Formula & System & Functional & Remark & Result \\
\hline
V substituting for Si close to the interface of SiO$_{2}$ with the polar 4H-SiC surfaces & in 4H-SiC, 1.3 Å from C-face SiO$_{2}$/4H-SiC(000$\bar{1}$) interface 2, site coordinated by 4 C & TASK & one site in one model & effective correlation energy U for defect charge q = 0 1.10 eV \\
N substituting for O near the a-HfO$_{2}$/a-SiO$_{2}$ interface & z = 1.3 Å into a-HfO$_{2}$ (z = 0 at interface 1), bonding neighbors: 3 Hf & HSE06 & one site in one model; includes a wider rearrangement of the stack; not converged with the cell's size; an unsure charge correction; this method missed its lab check & effective correlation energy U for defect charge q = +2 1.24 eV \\